1. clean (111) facet of Cu, reaction Co(CO)3(NO) → Co(CO)3* + NO* at a full inhibitor layer of aniline (bound by aniline → C6H6N* + ½ H2; 5.4 per nm²), less one molecule per cell,, cell footprint 1.48 nm²: optB88-vdW//r2SCAN+rVV10 (remark: not checked against measurements; from a constrained structure, not a true saddle; the top may be a constrained point on the way into the layer) TS energy relative to separated reactants 0.73 eV, TS energy on the inhibited surface relative to that on the uninhibited surface, each at its best site 0.96 eV
2. clean (0001) facet of Ru, reaction [C12H28NSi]* + Ru(EtCp)2 → EtCp* + [C12H28NSi]Ru(EtCp)* (Ru(EtCp)2 = bis(ethylcyclopentadienyl)ruthenium) at a full inhibitor layer of (dimethylamino)dimethyl(octyl)silane (bound by SiMe2(nOct)(NMe2) → SiC12H28N* + ½ H2; 1.9 per nm²), less one molecule per cell,, cell footprint 1.57 nm²: r2SCAN+rVV10 (remark: not checked against measurements; a structure isn't fully relaxed; from a constrained structure, not a true saddle; the reference layer relaxed to a lower form) TS energy relative to separated reactants 3.10 eV, ΔE‡ (from the adsorbed state) 4.35 eV
3. bare W(110), reaction Y(MeCp)3 → C18H20Y* + H* (by C-H scission; Y(MeCp)3 = tris(methylcyclopentadienyl)yttrium) at a full inhibitor layer of (dimethylamino)trimethylsilane (bound by SiMe3(NMe2) → SiC5H14N* + ½ H2; 2.0 per nm²), less one molecule per cell,, 1.48 nm² cell: optB88-vdW//r2SCAN+rVV10 (remark: not checked against measurements) TS energy relative to separated reactants -1.12 eV, ΔE‡ (from the adsorbed state) 1.18 eV, TS energy on the inhibited surface relative to that on the uninhibited surface, each at its best site 1.85 eV, E(adsorbed products) − E(separated reactants) -2.27 eV
4. methylated amorphous SiO₂ with 2.8 × 10¹⁴ Si-CH₃/cm² and 1.4 × 10¹⁴ OH/cm² (SiOCH model), reaction O-H* + AlH3(NMe3) → O-AlH2(NMe3)* + H2 (AlH3(NMe3) = trihydrido(trimethylamine)aluminium) at a full inhibitor layer of (dimethylamino)trimethylsilane (bound by SiMe3(NMe2) + H* → SiC3H9* + C2H7N; 0.7 per nm²), cell footprint 1.45 nm²: optB88-vdW//r2SCAN+rVV10 (remark: not checked against measurements; one patch of a glass that a learned potential made; the slab may have a lower form) TS energy relative to separated reactants 0.82 eV, ΔE‡ (from the adsorbed state) 1.53 eV, TS energy on the inhibited surface relative to that on the uninhibited surface, each at its best site 1.22 eV, E(adsorbed products) − E(separated reactants) -0.30 eV, overall reaction energy, separated reactants to separated products -0.39 eV
5. hydroxyl-covered hexagonal La₂O₃(0001) (OH coverage 10.0 nm⁻²), reaction MoCl5 → MoCl4* + Cl*, cell footprint 1.20 nm²: r2SCAN+rVV10 (remark: this method missed its lab check on barriers; a higher saddle may lie on the way; a lower path may exist; other bonds change too; the slab has a lower form; the surface has many forms, and lower ones may exist) TS energy relative to separated reactants -4.19 eV
6. amorphous HfO₂ with 6.7 OH/nm², reaction [C2H5O]* + Hf(NEtMe)4 → NEtMe* + [C2H5O]Hf(NEtMe)3 (Hf(NEtMe)4 = tetrakis(ethylmethylamido)hafnium) at a full inhibitor layer of ethanol (bound by EtOH + OH* → C2H5O* + H2O; 5.9 per nm²), cell footprint 1.19 nm²: optB88-vdW//r2SCAN+rVV10 (remark: not checked against measurements; from a constrained structure, not a true saddle; one patch of a glass that a learned potential made) TS energy relative to separated reactants 1.69 eV
7. TiN(100) (clean surface), reaction Ru(tmm)(CO)3 → Ru(tmm)(CO)2* + CO* (Ru(tmm)(CO)3 = tricarbonyl(trimethylenemethane)ruthenium) at a full inhibitor layer of 1-octanethiol (bound by OctSH → C8H17S* + ½ H2; 5.6 per nm²), cell footprint 1.78 nm²: r2SCAN+rVV10 (remark: not checked against measurements; from a constrained structure, not a true saddle) TS energy relative to separated reactants 6.41 eV, ΔE‡ (from the adsorbed state) 6.72 eV, TS energy on the inhibited surface relative to that on the uninhibited surface, each at its best site 7.18 eV
8. amorphous Al₂O₃ with 7.2 OH/nm², reaction O-H* + SiMe2Cl2 → O-SiMe2Cl* + HCl (SiMe2Cl2 = dichlorodimethylsilane), cell footprint 1.11 nm²: HSE06-D3(BJ)//r2SCAN+rVV10 (remark: r2SCAN+rVV10 missed its lab check on barriers; a lower path may exist; an adduct forms first, over the path's highest saddle; one patch of a glass that a learned potential made; the slab has a lower form) transition-state energy (relative to the separated reactants, after an earlier step) -0.95 eV, transition-state energy of an earlier step on adsorption (relative to the separated reactants) -0.33 eV
9. clean (111) facet of Rh, reaction HfCl4 → HfCl4* (between the inhibitors) at a full inhibitor layer of (dimethylamino)trimethylsilane (bound by SiMe3(NMe2) → SiC5H14N* + ½ H2; 2.0 per nm²), cell footprint 0.99 nm²: r2SCAN+rVV10 (remark: not checked against measurements; r2SCAN+rVV10's magnetism here may be an artefact; the inhibitors move aside, over an unknown barrier; the top may be a constrained point on the way into the layer) TS energy relative to separated reactants -0.19 eV, ΔE‡ (from the adsorbed state) 0.53 eV
10. amorphous Si₃N₄ slab terminated by F (4.3 per nm²) and NH (4.3 per nm²), reaction N-H* + Ru(PhEt)(Et-chd) → N-Ru(Et-chd)(PhEt·H)* (Ru(PhEt)(Et-chd) = (1-ethyl-1,4-cyclohexadiene)(ethylbenzene)ruthenium), cell footprint 1.16 nm²: r2SCAN+rVV10 (remark: this method missed its lab check on barriers; a higher saddle may lie on the way; a lower path may exist; its edge-sharing tetrahedra may be unusually reactive; one patch of a glass that a learned potential made; the slab has a lower form) TS energy relative to separated reactants 1.42 eV